Computed values

LDA run on L11 PdPt (space group No. 166), neutral Pd antisite on the Pt site (Pd(Pt)), 32-atom cell, Pd-rich (remark: doubtful: it includes the strain energy of another functional's geometry) finished: energy of formation = 0.02 eV
PBE run on In2NAs (space group No. 160), neutral In antisite on the As site (In(As)), 28-atom cell, from the pure elements finished: energy of formation = 0.52 eV
MACE-MPA-0 (machine-learned potential) run on MgZnAl4O8 (space group F-43m), neutral H interstitial, 28-atom cell, from the pure elements finished: energy of formation = 2.77 eV
PBE run on spinel In2CdO4, neutral O vacancy (V(O)), 28-atom cell, from the pure elements finished: energy of formation = 3.51 eV
MACE-MPA-0 (machine-learned potential) run on Na2SeO4 (space group No. 70), neutral Se antisite on the Na site (Se(Na)), 28-atom cell, from the pure elements finished: energy of formation = 4.99 eV
r²SCAN run on AlGaNAs (space group No. 156), neutral Al antisite on the Ga site (Al(Ga)) (4-fold site), 32-atom cell, from the pure elements finished: energy of formation = -1.61 eV
AM05 run on SnHg4GeSe8 (space group No. 5), neutral Hg vacancy (V(Hg)) (site 3 of 3), 28-atom cell, from the pure elements (remark: doubtful: it includes the strain energy of another functional's geometry) finished: energy of formation = 1.40 eV
r²SCAN run on SiGe (space group R3m), neutral Ge vacancy (next to 1 Ge and 3 Si), 32-atom cell, Ge-rich (remark: doubtful: it includes the strain energy of another functional's geometry) finished: energy of formation = 3.65 eV
PBE+D3(BJ) run on Hf3ZrS6Se2 (space group Cm), neutral S-on-Se antisite (site 2 of 2), 24-atom cell, from the pure elements finished: energy of formation = -0.57 eV
SevenNet-l3i5 (machine-learned potential) run on HfBaO2S (space group No. 99), neutral O vacancy (V(O)), 30-atom cell, from the pure elements finished: energy of formation = 6.59 eV
PBEsol run on Ti2Zr2HfN5 (space group No. 8), neutral Zr vacancy (V(Zr)) (site 2 of 2), 30-atom cell, from the pure elements finished: energy of formation = 3.18 eV
PET-OMat-S (machine-learned potential) run on rock salt ZnO, neutral O self-interstitial (O(i)), 32-atom cell, Zn-rich finished: energy of formation = 4.35 eV
LDA run on ZrTe2 (space group No. 164), neutral Te vacancy (V(Te)), under -0.75% of biaxial strain in the (0001) plane, 27-atom cell, Zr-rich (remark: doubtful: it includes the strain energy of another functional's geometry) finished: energy of formation = 1.33 eV
PBE run on W4Se7Te (space group No. 156), neutral Se self-interstitial (Se(i)), 36-atom cell, from the pure elements (remark: doubtful: it includes the strain energy of another functional's geometry) finished: energy of formation = 3.20 eV
MACE-MPA-0 (machine-learned potential) run on Zn4SnSiO8 (space group I-4), neutral O vacancy (next to 1 Si), 28-atom cell, from the pure elements finished: energy of formation = 5.30 eV
r²SCAN run on KNbO3 (space group P4mm), neutral K vacancy, 30-atom cell, from the pure elements finished: energy of formation = 5.03 eV